Calculated properties

ωB97X-D3(BJ) run on gaseous Ir(CH2CHCH2)(C2H5)I(CO)2 finished: dipole moment = 5.21 D
ωB97X-D3(BJ) run on gaseous RhH(SiHCl2)(hfac)(CO), hfac: hexafluoroacetylacetonate finished: dipole moment = 1.47 D
ωB97X-D3(BJ) run on gaseous Ru(SiHCl2)(acac)(CO)2, acac: acetylacetonate finished: dipole moment = 3.70 D
ωB97M-V without VV10//ωB97X-D3(BJ) run on gaseous YCl2(NEt2), name: dichloro(diethylamido)yttrium finished: dipole moment = 4.01 D
ωB97X-D3(BJ) run on gaseous Hf((CH3)3CNH)F3 finished: dipole moment = 3.31 D
rev-vdW-DF2 run on gaseous Cr(C13H14)(CO)3 (C13H14 has SMILES C=CCC1=C(C)Cc2ccccc21), from the crystal with space group P21/c, 4 formula units per primitive cell finished: dipole moment = 6.41 D, mean Cr-C bond length = 2.089 Å
ωB97X-D3(BJ) run on gaseous WBr3F2 finished: dipole moment = 0.48 D
ωB97X-D3(BJ) run on gaseous GeCl3OH finished: dipole moment = 1.44 D
ωB97X-D3(BJ) run on gaseous MoCp2(OH)2 finished: dipole moment = 3.98 D
ωB97M-V without VV10//ωB97X-D3(BJ) run on gaseous Cu(acac)(py), name: (acetylacetonato)(pyridine)copper finished: dipole moment = 5.21 D
ωB97X-D3(BJ) run on gaseous RuH3F2 finished: dipole moment = 1.13 D
ωB97X-D3(BJ) run on gaseous RhH2(SiH3)(PF3)3 finished: dipole moment = 1.25 D